Relaxed structures from a DFT study of Ni at the coincidence interface of Rh(111) with TiN(001)

They can include metastable forms and reference structures, such as a clean host or a free molecule. Learned potentials proposed many of the starting structures, and made any amorphous part.

A periodic cell (N44NiRh95Ti44, net moment 1.7 μB), relaxed in r2SCAN with the first 38 atoms held:
184
Lattice="-2.6874 9.3093 0 -10.7495 0 0 0.4083 1.3822 21.9983" pbc="T T T"
N -6.881 10.196 18.382
Ti -6.222 1.343 18.542
N -8.317 1.757 18.542
N -1.761 2.547 18.546
Ti -3.831 2.932 18.534
N -5.904 3.469 18.491
Ti -7.936 3.831 18.547
N -10.029 4.297 18.529
N -3.457 5.067 18.523
Ti -5.543 5.539 18.524
N -7.606 6.022 18.494
N -11.761 6.814 18.474
N -5.158 7.612 18.507
Ti -7.256 8.15 18.543
N -9.307 8.539 18.509
Ti -4.852 9.744 18.547
Ti -10.439 2.173 18.62
Ti -1.404 4.754 18.635
Ti -9.648 6.369 18.592
Ti -3.11 7.27 18.577
Ti -11.348 8.917 18.623
N -2.752 9.334 18.558
Rh -2.211 2.111 20.636
Rh -3.568 4.478 20.612
Rh -7.611 6.613 20.608
Rh -4.902 6.829 20.635
Rh -8.946 8.991 20.632
Rh -7.676 2.021 20.659
Rh -6.253 4.283 20.658
Rh -3.489 9.085 20.696
Rh -4.891 2.052 20.825
Rh -9.053 4.38 20.77
Rh -6.227 9.084 20.819
Rh -2.175 6.724 20.885
Rh -10.283 2.064 21.022
Rh -0.878 4.394 21.004
Rh -10.323 6.718 20.964
Rh -11.631 9.037 21.001
Rh -6.69 4.526 0.899
Rh -8.046 6.849 0.948
Rh -8.05 2.209 0.959
Rh -5.345 2.222 0.961
Rh -2.685 2.226 1.024
Rh -9.368 4.547 1.045
Rh -4.017 4.576 0.963
Rh -5.342 6.897 0.975
Rh -9.405 9.176 0.955
Rh -6.692 9.215 0.995
Rh -10.705 6.886 1.129
Rh -2.659 6.864 1.103
Rh -12.042 9.213 1.146
Rh -4.017 9.195 1.055
Rh -10.701 2.22 1.158
Rh -1.304 4.539 1.154
Rh -5.364 3.764 3.139
Rh -6.694 1.439 3.177
Rh -4.031 1.438 3.177
Rh -1.334 1.435 3.237
Rh -8.019 3.766 3.191
Rh -2.694 3.765 3.222
Rh -9.354 6.095 3.247
Rh -6.701 6.08 3.151
Rh -4.036 6.088 3.199
Rh -8.046 8.414 3.18
Rh -5.374 8.415 3.188
Rh -2.662 8.415 3.25
Rh -9.348 1.445 3.283
Rh -10.697 3.771 3.281
Rh -12.054 6.093 3.274
Rh -10.697 8.427 3.278
Rh -2.685 0.648 5.368
Rh -10.717 0.661 5.41
Rh -5.379 0.655 5.402
Rh -6.709 2.978 5.42
Rh -4.039 2.993 5.38
Rh -1.32 2.987 5.388
Rh -8.041 5.31 5.448
Rh -5.375 5.301 5.378
Rh -2.674 5.302 5.389
Rh -12.051 7.649 5.449
Rh -6.727 7.637 5.379
Rh -4.012 7.624 5.37
Rh -8.023 0.659 5.489
Rh -9.363 2.994 5.471
Rh -10.709 5.328 5.468
Rh -9.377 7.639 5.497
Rh -2.68 2.216 7.503
Ni -4.019 4.545 7.485
Rh -1.341 4.525 7.543
Rh -2.683 6.834 7.532
Rh -5.368 6.859 7.501
Rh -6.723 9.192 7.539
Rh -4.017 9.171 7.518
Rh -10.738 2.207 7.569
Rh -5.365 2.207 7.569
Rh -6.702 4.517 7.599
Rh -12.081 9.188 7.626
Rh -8.013 2.208 7.737
Rh -9.365 4.549 7.715
Rh -10.725 6.888 7.71
Rh -8.046 6.852 7.687
Rh -9.37 9.184 7.776
Rh -3.982 1.435 9.697
Rh -1.33 1.408 9.743
Rh -2.692 3.747 9.688
Rh -5.285 3.764 9.698
Rh -4.041 6.045 9.658
Rh -5.36 8.399 9.675
Rh -9.468 1.413 9.794
Rh -10.819 3.724 9.758
Rh -6.648 6.046 9.78
Rh -1.418 6.041 9.768
Rh -2.728 8.377 9.78
Rh -10.834 8.441 10.035
Rh -7.957 8.36 10.012
Rh -6.66 1.403 10.074
Rh -8.073 3.738 10.088
Rh -9.456 6.094 10.09
Ti -1.735 2.644 11.977
Ti -3.43 5.094 11.988
Ti -5.103 7.58 11.983
Ti -4.128 0.843 12.077
Ti -8.37 1.759 12.114
Ti -5.872 3.425 12.072
Ti -10.076 4.27 12.104
Ti -7.602 5.975 12.119
Ti -11.801 6.851 12.087
Ti -2.744 9.453 12.084
N -6.268 1.333 12.184
N -7.968 3.858 12.204
N -9.675 6.374 12.199
N -7.245 8.086 12.165
Ti -9.332 8.535 12.163
N -11.378 8.922 12.177
N -10.424 2.19 12.317
N -3.804 3.008 12.298
N -1.38 4.707 12.329
N -5.508 5.528 12.282
N -3.081 7.237 12.298
N -4.784 9.785 12.279
N -6.868 10.201 14.241
Ti -6.266 1.334 14.288
N -8.34 1.742 14.274
Ti -10.427 2.177 14.331
N -1.739 2.588 14.312
Ti -3.797 3.004 14.28
N -5.892 3.432 14.264
Ti -7.974 3.857 14.308
N -10.052 4.285 14.288
Ti -1.381 4.722 14.307
N -3.447 5.122 14.304
Ti -5.517 5.545 14.288
N -7.605 5.973 14.261
Ti -9.688 6.382 14.3
N -11.76 6.823 14.275
Ti -3.09 7.249 14.293
N -5.159 7.661 14.267
Ti -7.23 8.085 14.284
N -9.318 8.512 14.259
Ti -11.402 8.926 14.314
N -2.716 9.36 14.284
Ti -4.779 9.772 14.285
N -6.266 1.328 16.412
Ti -8.344 1.737 16.41
Ti -1.74 2.584 16.445
N -3.817 3.006 16.433
Ti -5.897 3.451 16.386
N -7.973 3.862 16.431
Ti -10.049 4.278 16.438
Ti -3.442 5.108 16.441
N -5.525 5.546 16.433
Ti -7.61 6.004 16.388
N -9.682 6.403 16.433
Ti -11.758 6.82 16.433
Ti -5.157 7.638 16.404
N -7.238 8.091 16.413
Ti -9.319 8.528 16.376
N -11.395 8.94 16.45
Ti -2.72 9.356 16.43
N -4.793 9.768 16.437
Ti -6.866 10.189 16.357
N -10.415 2.161 16.48
N -1.373 4.692 16.477
N -3.085 7.232 16.456

A periodic cell (N44NiRh95Ti44, net moment 1.7 μB), relaxed in r2SCAN with the first 38 atoms held:
184
Lattice="-2.6874 9.3093 0 -10.7495 0 0 0.4083 1.3822 21.9983" pbc="T T T"
N -6.881 10.196 18.382
Ti -6.222 1.343 18.542
N -8.317 1.757 18.542
N -1.761 2.547 18.546
Ti -3.831 2.932 18.534
N -5.904 3.469 18.491
Ti -7.936 3.831 18.547
N -10.029 4.297 18.529
N -3.457 5.067 18.523
Ti -5.543 5.539 18.524
N -7.606 6.022 18.494
N -11.761 6.814 18.474
N -5.158 7.612 18.507
Ti -7.256 8.15 18.543
N -9.307 8.539 18.509
Ti -4.852 9.744 18.547
Ti -10.439 2.173 18.62
Ti -1.404 4.754 18.635
Ti -9.648 6.369 18.592
Ti -3.11 7.27 18.577
Ti -11.348 8.917 18.623
N -2.752 9.334 18.558
Rh -2.211 2.111 20.636
Rh -3.568 4.478 20.612
Rh -7.611 6.613 20.608
Rh -4.902 6.829 20.635
Rh -8.946 8.991 20.632
Rh -7.676 2.021 20.659
Rh -6.253 4.283 20.658
Rh -3.489 9.085 20.696
Rh -4.891 2.052 20.825
Rh -9.053 4.38 20.77
Rh -6.227 9.084 20.819
Rh -2.175 6.724 20.885
Rh -10.283 2.064 21.022
Rh -0.878 4.394 21.004
Rh -10.323 6.718 20.964
Rh -11.631 9.037 21.001
Rh -6.693 4.523 0.899
Rh -8.051 6.846 0.938
Rh -8.054 2.204 0.959
Rh -5.349 2.223 0.968
Rh -2.687 2.223 1.024
Rh -9.371 4.544 1.047
Rh -4.02 4.574 0.958
Rh -5.345 6.893 0.979
Rh -9.404 9.175 0.963
Rh -6.693 9.209 0.989
Rh -10.703 6.885 1.123
Rh -2.661 6.862 1.103
Rh -4.02 9.191 1.055
Rh -10.704 2.217 1.159
Rh -1.307 4.538 1.153
Rh -12.048 9.207 1.153
Rh -5.368 3.762 3.14
Rh -6.698 1.435 3.177
Rh -4.034 1.43 3.172
Rh -1.338 1.428 3.237
Rh -8.024 3.762 3.191
Rh -2.696 3.761 3.219
Rh -9.358 6.091 3.246
Rh -6.706 6.078 3.15
Rh -4.041 6.088 3.199
Rh -8.047 8.407 3.183
Rh -5.379 8.41 3.192
Rh -9.351 1.443 3.285
Rh -10.701 3.766 3.282
Rh -12.056 6.091 3.273
Rh -10.699 8.421 3.279
Rh -2.665 8.412 3.251
Rh -5.383 0.647 5.4
Rh -2.687 0.636 5.369
Rh -10.722 0.654 5.412
Rh -6.717 2.973 5.419
Rh -4.044 2.975 5.365
Rh -1.322 2.979 5.387
Rh -8.045 5.305 5.447
Rh -5.388 5.315 5.374
Rh -2.672 5.304 5.375
Rh -12.056 7.649 5.449
Rh -6.722 7.624 5.397
Rh -4.023 7.621 5.382
Rh -8.028 0.652 5.489
Rh -9.368 2.987 5.473
Rh -10.711 5.322 5.47
Rh -9.378 7.636 5.498
Rh -2.684 2.195 7.505
Rh -4.035 4.55 7.492
Rh -1.338 4.519 7.547
Rh -2.681 6.839 7.529
Ni -5.38 6.865 7.485
Rh -6.725 9.175 7.538
Rh -4.033 9.155 7.52
Rh -10.748 2.196 7.573
Rh -5.378 2.19 7.568
Rh -6.708 4.522 7.598
Rh -12.083 9.189 7.628
Rh -8.017 2.212 7.734
Rh -9.37 4.538 7.724
Rh -8.043 6.844 7.679
Rh -10.729 6.875 7.711
Rh -9.375 9.172 7.776
Rh -5.369 8.355 9.635
Rh -3.994 1.423 9.692
Rh -5.317 3.747 9.729
Rh -2.687 3.729 9.713
Rh -6.646 6.057 9.748
Rh -4.07 6.071 9.653
Rh -9.477 1.405 9.796
Rh -1.349 1.401 9.761
Rh -10.827 3.717 9.761
Rh -1.429 6.034 9.772
Rh -2.741 8.375 9.775
Rh -7.96 8.348 10.012
Rh -10.842 8.434 10.035
Rh -6.666 1.396 10.07
Rh -8.084 3.736 10.09
Rh -9.471 6.085 10.093
Ti -3.434 5.098 11.929
Ti -1.73 2.644 12.025
Ti -5.105 7.6 12.025
Ti -4.129 0.848 12.068
Ti -8.368 1.759 12.117
Ti -5.868 3.427 12.099
Ti -10.07 4.272 12.101
Ti -7.596 5.975 12.093
Ti -11.803 6.848 12.096
Ti -2.739 9.454 12.076
N -6.267 1.333 12.185
N -7.966 3.861 12.204
N -9.672 6.375 12.199
N -7.244 8.088 12.16
Ti -9.331 8.537 12.162
N -11.378 8.92 12.177
N -10.418 2.192 12.319
N -3.803 3.011 12.302
N -1.38 4.713 12.33
N -5.505 5.535 12.287
N -3.081 7.236 12.291
N -4.783 9.788 12.277
N -6.867 10.203 14.241
Ti -6.265 1.331 14.29
N -8.338 1.743 14.274
Ti -10.421 2.176 14.333
N -1.737 2.59 14.307
Ti -3.797 3.011 14.282
N -5.891 3.434 14.266
Ti -7.974 3.864 14.308
N -10.051 4.287 14.288
Ti -1.383 4.726 14.305
N -3.446 5.124 14.315
Ti -5.513 5.547 14.288
N -7.604 5.975 14.259
Ti -9.684 6.382 14.297
N -11.759 6.824 14.275
Ti -3.089 7.248 14.294
N -5.158 7.664 14.261
Ti -7.233 8.084 14.281
N -9.317 8.513 14.258
Ti -11.402 8.927 14.313
N -2.715 9.361 14.284
Ti -4.777 9.776 14.286
N -6.266 1.328 16.413
Ti -8.344 1.738 16.41
Ti -1.739 2.584 16.441
N -3.816 3.006 16.434
Ti -5.897 3.452 16.385
N -7.973 3.863 16.431
Ti -10.048 4.279 16.439
Ti -3.442 5.11 16.447
N -5.525 5.547 16.434
Ti -7.61 6.005 16.39
N -9.681 6.403 16.432
Ti -11.758 6.82 16.432
Ti -5.157 7.64 16.399
N -7.238 8.092 16.413
Ti -9.318 8.529 16.375
N -11.394 8.941 16.45
Ti -2.719 9.357 16.43
N -4.793 9.769 16.437
Ti -6.866 10.189 16.358
N -10.414 2.162 16.481
N -1.373 4.694 16.477
N -3.084 7.232 16.456

A periodic cell (N44NiRh95Ti44, net moment 1.7 μB), relaxed in r2SCAN with the first 38 atoms held:
184
Lattice="-2.6874 9.3093 0 -10.7495 0 0 0.4083 1.3822 21.9983" pbc="T T T"
N -6.881 10.196 18.382
Ti -6.222 1.343 18.542
N -8.317 1.757 18.542
N -1.761 2.547 18.546
Ti -3.831 2.932 18.534
N -5.904 3.469 18.491
Ti -7.936 3.831 18.547
N -10.029 4.297 18.529
N -3.457 5.067 18.523
Ti -5.543 5.539 18.524
N -7.606 6.022 18.494
N -11.761 6.814 18.474
N -5.158 7.612 18.507
Ti -7.256 8.15 18.543
N -9.307 8.539 18.509
Ti -4.852 9.744 18.547
Ti -10.439 2.173 18.62
Ti -1.404 4.754 18.635
Ti -9.648 6.369 18.592
Ti -3.11 7.27 18.577
Ti -11.348 8.917 18.623
N -2.752 9.334 18.558
Rh -2.211 2.111 20.636
Rh -3.568 4.478 20.612
Rh -7.611 6.613 20.608
Rh -4.902 6.829 20.635
Rh -8.946 8.991 20.632
Rh -7.676 2.021 20.659
Rh -6.253 4.283 20.658
Rh -3.489 9.085 20.696
Rh -4.891 2.052 20.825
Rh -9.053 4.38 20.77
Rh -6.227 9.084 20.819
Rh -2.175 6.724 20.885
Rh -10.283 2.064 21.022
Rh -0.878 4.394 21.004
Rh -10.323 6.718 20.964
Rh -11.631 9.037 21.001
Rh -6.688 4.528 0.908
Rh -8.048 6.851 0.94
Rh -8.049 2.212 0.958
Rh -5.344 2.224 0.96
Rh -2.685 2.228 1.028
Rh -4.017 4.58 0.959
Rh -5.342 6.903 0.981
Rh -9.403 9.181 0.956
Rh -6.689 9.215 0.988
Rh -9.371 4.549 1.054
Rh -10.699 6.892 1.121
Rh -2.657 6.868 1.103
Rh -12.04 9.216 1.146
Rh -4.016 9.198 1.056
Rh -10.7 2.221 1.159
Rh -1.304 4.542 1.153
Rh -5.361 3.767 3.139
Rh -6.702 6.087 3.148
Rh -6.691 1.442 3.178
Rh -4.029 1.44 3.176
Rh -1.335 1.439 3.239
Rh -8.017 3.769 3.192
Rh -2.691 3.765 3.221
Rh -9.354 6.101 3.246
Rh -4.033 6.094 3.196
Rh -8.044 8.418 3.18
Rh -5.373 8.423 3.19
Rh -2.659 8.422 3.25
Rh -9.347 1.451 3.284
Rh -10.696 3.774 3.282
Rh -12.051 6.098 3.271
Rh -10.695 8.43 3.276
Rh -10.718 0.671 5.412
Rh -5.375 0.659 5.405
Rh -2.682 0.666 5.383
Rh -6.71 2.984 5.421
Rh -4.032 2.978 5.379
Rh -1.328 2.984 5.4
Rh -8.043 5.314 5.447
Rh -5.381 5.315 5.363
Rh -2.664 5.307 5.374
Rh -6.724 7.648 5.38
Rh -4.012 7.637 5.368
Rh -12.049 7.658 5.446
Rh -8.023 0.667 5.489
Rh -9.366 3.001 5.472
Rh -10.706 5.33 5.466
Rh -9.374 7.648 5.497
Ni -2.666 2.211 7.491
Rh -4.014 4.534 7.493
Rh -1.338 4.525 7.54
Rh -2.67 6.85 7.529
Rh -5.369 6.88 7.501
Rh -6.711 9.212 7.543
Rh -4.017 9.193 7.519
Rh -10.75 2.214 7.568
Rh -5.367 2.202 7.572
Rh -6.705 4.526 7.604
Rh -12.076 9.2 7.625
Rh -8.013 2.221 7.728
Rh -9.363 4.564 7.717
Rh -10.724 6.885 7.705
Rh -8.041 6.865 7.685
Rh -9.37 9.181 7.784
Rh -1.332 1.427 9.718
Rh -3.945 1.455 9.665
Rh -2.677 3.727 9.681
Rh -5.301 3.758 9.73
Rh -4.034 6.079 9.684
Rh -5.351 8.408 9.684
Rh -9.462 1.424 9.793
Rh -10.816 3.732 9.756
Rh -1.41 6.045 9.769
Rh -6.646 6.06 9.778
Rh -2.715 8.387 9.766
Rh -7.951 8.37 10.018
Rh -10.825 8.451 10.035
Rh -6.648 1.406 10.072
Rh -8.064 3.749 10.084
Rh -9.452 6.103 10.092
Ti -3.43 5.077 11.934
Ti -1.729 2.634 12.033
Ti -5.109 7.577 12.015
Ti -4.135 0.843 12.05
Ti -8.369 1.756 12.116
Ti -5.872 3.425 12.104
Ti -10.072 4.27 12.098
Ti -7.603 5.97 12.116
Ti -11.806 6.848 12.094
Ti -2.748 9.454 12.052
N -6.268 1.331 12.186
N -7.97 3.856 12.204
N -9.676 6.373 12.199
N -7.25 8.084 12.162
Ti -9.332 8.531 12.165
N -11.381 8.919 12.177
N -10.421 2.185 12.315
N -3.804 3.001 12.297
N -1.385 4.707 12.328
N -5.507 5.524 12.291
N -3.082 7.231 12.297
N -4.787 9.783 12.279
N -6.869 10.198 14.24
Ti -6.266 1.327 14.29
N -8.341 1.74 14.273
Ti -10.423 2.171 14.332
N -1.739 2.585 14.304
Ti -3.799 3.002 14.283
N -5.893 3.43 14.267
Ti -7.978 3.857 14.311
N -10.054 4.283 14.287
Ti -1.383 4.722 14.305
N -3.447 5.118 14.315
Ti -5.514 5.543 14.291
N -7.606 5.971 14.262
Ti -9.689 6.38 14.3
N -11.761 6.821 14.275
Ti -3.091 7.244 14.291
N -5.16 7.659 14.264
Ti -7.233 8.087 14.282
N -9.319 8.511 14.259
Ti -11.407 8.926 14.312
N -2.717 9.357 14.284
Ti -4.78 9.767 14.281
N -6.266 1.326 16.413
Ti -8.346 1.736 16.41
Ti -1.739 2.581 16.439
N -3.816 3.004 16.434
Ti -5.897 3.449 16.384
N -7.974 3.862 16.431
Ti -10.049 4.278 16.437
Ti -3.442 5.107 16.446
N -5.525 5.545 16.434
Ti -7.612 6.003 16.389
N -9.682 6.402 16.433
Ti -11.76 6.82 16.433
Ti -5.157 7.638 16.402
N -7.239 8.09 16.413
Ti -9.319 8.527 16.376
N -11.396 8.939 16.449
Ti -2.721 9.355 16.433
N -4.793 9.767 16.437
Ti -6.866 10.188 16.359
N -10.415 2.16 16.48
N -1.374 4.692 16.477
N -3.085 7.231 16.456

A periodic cell (N44NiRh95Ti44, net moment 1.8 μB), relaxed in r2SCAN with the first 38 atoms held:
184
Lattice="-2.6874 9.3093 0 -10.7495 0 0 0.4083 1.3822 21.9983" pbc="T T T"
N -6.881 10.196 18.382
Ti -6.222 1.343 18.542
N -8.317 1.757 18.542
N -1.761 2.547 18.546
Ti -3.831 2.932 18.534
N -5.904 3.469 18.491
Ti -7.936 3.831 18.547
N -10.029 4.297 18.529
N -3.457 5.067 18.523
Ti -5.543 5.539 18.524
N -7.606 6.022 18.494
N -11.761 6.814 18.474
N -5.158 7.612 18.507
Ti -7.256 8.15 18.543
N -9.307 8.539 18.509
Ti -4.852 9.744 18.547
Ti -10.439 2.173 18.62
Ti -1.404 4.754 18.635
Ti -9.648 6.369 18.592
Ti -3.11 7.27 18.577
Ti -11.348 8.917 18.623
N -2.752 9.334 18.558
Rh -2.211 2.111 20.636
Rh -3.568 4.478 20.612
Rh -7.611 6.613 20.608
Rh -4.902 6.829 20.635
Rh -8.946 8.991 20.632
Rh -7.676 2.021 20.659
Rh -6.253 4.283 20.658
Rh -3.489 9.085 20.696
Rh -4.891 2.052 20.825
Rh -9.053 4.38 20.77
Rh -6.227 9.084 20.819
Rh -2.175 6.724 20.885
Rh -10.283 2.064 21.022
Rh -0.878 4.394 21.004
Rh -10.323 6.718 20.964
Rh -11.631 9.037 21.001
Rh -6.687 4.532 0.9
Rh -8.044 6.857 0.942
Rh -8.049 2.215 0.967
Rh -5.339 2.226 0.966
Rh -2.682 2.233 1.025
Rh -9.364 4.555 1.045
Rh -4.013 4.586 0.965
Rh -5.338 6.904 0.973
Rh -9.4 9.185 0.956
Rh -6.686 9.218 0.988
Rh -10.696 6.896 1.12
Rh -2.655 6.873 1.103
Rh -12.037 9.218 1.144
Rh -4.014 9.201 1.059
Rh -10.698 2.226 1.157
Rh -1.299 4.546 1.152
Rh -5.36 3.774 3.135
Rh -6.698 6.093 3.148
Rh -6.687 1.448 3.178
Rh -4.025 1.446 3.175
Rh -1.329 1.441 3.237
Rh -8.014 3.777 3.192
Rh -2.685 3.773 3.218
Rh -9.35 6.106 3.244
Rh -4.03 6.103 3.195
Rh -8.04 8.424 3.181
Rh -5.369 8.427 3.19
Rh -9.343 1.455 3.283
Rh -10.691 3.78 3.279
Rh -12.047 6.106 3.269
Rh -10.692 8.438 3.277
Rh -2.658 8.428 3.25
Rh -10.721 0.669 5.421
Rh -5.373 0.669 5.405
Rh -2.675 0.655 5.377
Rh -6.707 2.991 5.422
Rh -4.034 2.995 5.367
Rh -1.312 2.993 5.385
Rh -8.037 5.327 5.447
Rh -5.376 5.328 5.362
Rh -2.66 5.324 5.371
Rh -12.047 7.671 5.446
Rh -6.719 7.654 5.383
Rh -4.008 7.656 5.379
Rh -8.02 0.676 5.489
Rh -9.358 3.006 5.465
Rh -10.7 5.342 5.462
Rh -9.371 7.657 5.499
Rh -2.659 2.204 7.5
Rh -1.325 4.546 7.539
Rh -4.013 4.562 7.491
Rh -5.355 6.905 7.503
Rh -2.668 6.878 7.527
Rh -6.713 9.207 7.548
Ni -4.003 9.192 7.496
Rh -10.737 2.22 7.557
Rh -5.363 2.215 7.576
Rh -6.698 4.544 7.605
Rh -12.081 9.214 7.621
Rh -8.006 2.239 7.73
Rh -9.36 4.563 7.71
Rh -10.72 6.9 7.707
Rh -8.041 6.865 7.696
Rh -9.369 9.197 7.776
Rh -5.309 8.431 9.648
Rh -1.323 1.408 9.7
Rh -3.965 1.453 9.702
Rh -5.295 3.773 9.729
Rh -2.667 3.765 9.705
Rh -4.025 6.092 9.689
Rh -2.715 8.424 9.719
Rh -9.459 1.437 9.79
Rh -10.809 3.743 9.753
Rh -6.636 6.074 9.786
Rh -1.4 6.063 9.764
Rh -7.935 8.378 10.018
Rh -10.822 8.461 10.034
Rh -6.645 1.42 10.071
Rh -8.06 3.762 10.088
Rh -9.442 6.117 10.09
Ti -1.736 2.62 11.958
Ti -3.436 5.08 11.969
Ti -5.118 7.576 11.989
Ti -4.134 0.84 12.087
Ti -8.369 1.75 12.114
Ti -5.874 3.42 12.098
Ti -10.08 4.265 12.099
Ti -7.602 5.965 12.124
Ti -11.806 6.847 12.083
Ti -2.744 9.432 12.092
N -6.272 1.328 12.186
N -7.973 3.853 12.205
N -9.678 6.369 12.199
N -7.248 8.083 12.166
Ti -9.331 8.525 12.162
N -11.382 8.914 12.176
N -10.429 2.178 12.309
N -3.805 2.998 12.306
N -1.383 4.7 12.33
N -5.513 5.52 12.29
N -3.087 7.229 12.303
N -4.785 9.774 12.273
N -6.87 10.195 14.242
Ti -6.269 1.326 14.291
N -8.343 1.736 14.272
Ti -10.429 2.171 14.328
N -1.74 2.58 14.314
Ti -3.794 2.999 14.282
N -5.894 3.427 14.267
Ti -7.98 3.853 14.31
N -10.055 4.279 14.287
Ti -1.383 4.714 14.301
N -3.448 5.115 14.311
Ti -5.518 5.542 14.292
N -7.608 5.968 14.263
Ti -9.692 6.377 14.299
N -11.762 6.817 14.275
Ti -3.094 7.238 14.292
N -5.161 7.656 14.267
Ti -7.233 8.08 14.286
N -9.32 8.507 14.259
Ti -11.404 8.922 14.313
N -2.717 9.353 14.282
Ti -4.781 9.765 14.286
N -6.267 1.325 16.413
Ti -8.346 1.735 16.409
Ti -1.739 2.58 16.446
N -3.817 3.003 16.435
Ti -5.898 3.448 16.386
N -7.975 3.859 16.431
Ti -10.051 4.275 16.438
Ti -3.442 5.105 16.445
N -5.526 5.543 16.434
Ti -7.612 6.001 16.389
N -9.683 6.4 16.433
Ti -11.76 6.817 16.434
Ti -5.158 7.635 16.404
N -7.239 8.088 16.414
Ti -9.321 8.526 16.376
Ti -2.721 9.353 16.427
N -4.794 9.766 16.438
Ti -6.867 10.186 16.357
N -10.417 2.158 16.479
N -1.374 4.689 16.477
N -3.086 7.229 16.458
N -11.396 8.937 16.45
